DFT results

crystal; space group; theory; lowest ω_opt(Γ) (< 0 if imaginary) [cm-1]
ordered Hg0.5Zn0.5S; #156; Stillinger-Weber (force field); 18.83